Simulation summary

Q: What does r2SCAN + transition-state theory with a kT/h prefactor give for a Si dangling bond (backed by three Si, a model of the Pb1 centre) near the interface of SiO2 on Si(001) (model 2) (1.1 Å into the Si from interface 2, total charge 0, reaction: Si• + H2O → Si-OH + H) (remark: one path at one site in one model; the released atom ends up bonded, not free; not checked against measurements)?
A: The log10 of the zero-point-corrected forward rate per second (at 125 °C) is 5.0, the log10 of the zero-point-corrected forward rate per second (at 400 °C) is 8.5, the log10 of the zero-point-corrected reverse rate per second (at 125 °C) is 4.7 and the log10 of the zero-point-corrected reverse rate per second (at 400 °C) is 8.3.

Q: What does RPBE + transition-state theory with a kT/h prefactor give for an O vacancy near the SiO2 interface on the polar faces of 4H-SiC (model 3) (1.9 Å into the amorphous SiO2 from interface 1, the Si face, (0001), of 4H-SiC against SiO2, total charge 0, reaction: Si-Si + H2 → Si-H + H-Si) (remark: one path at one site in one model; the reactants have a lower arrangement; not checked against measurements)?
A: The log10 of the zero-point-corrected forward rate per second (at 125 °C) is -9.7 and the log10 of the zero-point-corrected forward rate per second (at 400 °C) is -0.2.

Q: What does HISS + transition-state theory with a kT/h prefactor give for a regular Si-O bond near the interface of monoclinic HfO2(001) on amorphous SiO2 (0.6 Å into the amorphous SiO2 from interface 2, total charge 0, reaction: Si-O + H2 → Si-H + H-O) (remark: one path at one site in one model; the bonds that change differ from those named; not checked against measurements)?
A: The log10 of the zero-point-corrected forward rate per second (at 125 °C) is -28.6, the log10 of the zero-point-corrected forward rate per second (at 400 °C) is -11.4, the log10 of the zero-point-corrected reverse rate per second (at 125 °C) is 1.3 and the log10 of the zero-point-corrected reverse rate per second (at 400 °C) is 6.3.

Task: estimate the HSE06 + transition-state theory with a kT/h prefactor result for an N vacancy near the interface of Si3N4 on the polar faces of Al0.25Ga0.75N (1.4 Å into the amorphous Si3N4 from interface 2, the N face, (000-1), of Al0.25Ga0.75N against Si3N4, total charge +1, reaction: the N vacancy + H2 → 2 H on its cations) (remark: one path at one site in one model; the bonds that change differ from those named; the reactants have a lower arrangement; not checked against measurements).
Answer: log10 of the zero-point-corrected forward rate per second (at 125 °C) 3.1 and log10 of the zero-point-corrected forward rate per second (at 400 °C) 7.4